Computed values

[PBEsol+DMFT] Cr4NiGaS8 (F-43m, cubic): largest lasting moment of a d shell in the paramagnet = 2.974 μB, largest instantaneous moment of a d shell = 3.226 μB
[PBEsol+DMFT] BiVF6 (R-3): largest lasting moment of a d shell in the paramagnet = 1.967 μB, largest instantaneous moment of a d shell = 2.080 μB
[PBEsol+DMFT] Co3NiCu2 (P4mm), +0.5% biaxial strain in the (001) plane: largest lasting moment of a d shell in the paramagnet = 1.076 μB, largest instantaneous moment of a d shell = 1.660 μB, mass enhancement of the quasiparticles = 2.482
[PBEsol+DMFT] VNi4S4 (I-42m, tetragonal): largest lasting moment of a d shell in the paramagnet = 0.250 μB, largest instantaneous moment of a d shell = 1.830 μB, mass enhancement of the quasiparticles = 1.714
[PBEsol+DMFT] C4H10Br2CuN10 (P-1, triclinic), at 8 GPa: largest lasting moment of a d shell in the paramagnet = 0.639 μB, largest instantaneous moment of a d shell = 0.823 μB
[PBEsol+DMFT] FePdF6 (R-3, rhombohedral): largest lasting moment of a d shell in the paramagnet = 4.776 μB, largest instantaneous moment of a d shell = 4.799 μB
[PBEsol+DMFT] NbWCo9Cu (R3m, rhombohedral): largest lasting moment of a d shell in the paramagnet = 0.715 μB, largest instantaneous moment of a d shell = 1.738 μB, mass enhancement of the quasiparticles = 1.952
[PBEsol+DMFT] YFeCd5 (P4/mmm) (remark: not the ground state): largest lasting moment of a d shell in the paramagnet = 2.171 μB, largest instantaneous moment of a d shell = 2.395 μB
[PBEsol+DMFT] ZrNiCuSi2 (I-4m2, tetragonal): largest lasting moment of a d shell in the paramagnet = 0.029 μB, largest instantaneous moment of a d shell = 0.950 μB, mass enhancement of the quasiparticles = 1.057
[PBEsol+DMFT] MnMoO4 (C2/c) (remark: not the ground state): largest lasting moment of a d shell in the paramagnet = 4.792 μB, largest instantaneous moment of a d shell = 4.814 μB
[PBEsol+DMFT] VSn4S10 (P-3m1), on the lattice of VSn4Se10: largest lasting moment of a d shell in the paramagnet = 1.389 μB, largest instantaneous moment of a d shell = 2.084 μB, mass enhancement of the quasiparticles = 2.693
[PBEsol+DMFT] CoPt2Zn (P4mm, tetragonal), on the lattice of CoNi2Zn: largest lasting moment of a d shell in the paramagnet = 0.551 μB, largest instantaneous moment of a d shell = 1.438 μB, mass enhancement of the quasiparticles = 1.533
[PBEsol+DMFT] gamma′-tetracobalt nitride, +2% uniaxial strain along [001], other dimensions held: largest lasting moment of a d shell in the paramagnet = 1.722 μB, largest instantaneous moment of a d shell = 1.916 μB
[PBEsol+DMFT] Ba3FeNb2O9 (P-3m1, trigonal): largest lasting moment of a d shell in the paramagnet = 3.828 μB, largest instantaneous moment of a d shell = 3.858 μB
[PBEsol+DMFT] Cu2GaFeO4 (P-6m2), +0.75% shear strain between [1-100] and [0001]: largest lasting moment of a d shell in the paramagnet = 4.732 μB, largest instantaneous moment of a d shell = 4.757 μB
[PBEsol+DMFT] CoPt2Cu2 (P-3m1, trigonal), on the lattice of CoNi2Cu2: largest lasting moment of a d shell in the paramagnet = 0.890 μB, largest instantaneous moment of a d shell = 1.628 μB, mass enhancement of the quasiparticles = 1.880